Calculated properties

| Crystal | Symmetry | System | Method | Remark | Result |
|---|---|---|---|---|---|
| CdZn5S4Se2 | Pm | Bi substituting for Se (site 1 of 2), 1 in 4 | r2SCAN+D4 | doubtful | total spin moment m_s of the cell 0.104 μ_B; largest local spin magnetic moment μ_spin 0.047 μ_B |
| BaSi4O9 | P-6c2 | Nb substituting for Si (6-fold site), 1 in 8 | r2SCAN-L | - | total spin moment m_s of the cell 1 μ_B; largest local spin magnetic moment μ_spin 0.784 μ_B |
| In2PAs | Pmn21 | (100) surface, 10.6 Å film | MGGAC | - | calculated minimum direct band gap 1.518 eV |
| lutetium scandium oxide (LuScO₃) | P6₃/mmc | - | DFT-HSE06 | - | lattice constant a 3.521 Å; unit-cell edge length c 12.35 Å |
| copper selenophosphate (Cu₃PSe₄) | I4̄2m | Ge replacing P (Ge_{P}), 1 in every 4 substituted | r2SCAN+D3(BJ)-ATM | - | substitution energy -0.83 eV |
| ordered BaMg₁.₅Zn₀.₅ | R3̄m | In replacing Mg (In_{Mg}), 1 in every 12 substituted | AM05 | - | DOS near E_F (about ±0.4 eV) 0.838 states/eV per atom |
| L12 Ni₃In | - | Al replacing In (Al_{In}), 1 in every 8 substituted | DFT-PBEsol | - | lattice constant a 3.664 Å; ⟨d_NN⟩ (dopant site, 12-fold coordination) 2.524 Å; relative change in volume per atom -1.518 % |
| Li2CdSiTe4 | I-42m | - | rMS-RPBEl | - | direction-averaged hole mass m_h (harmonic mean) 1.047 m_e |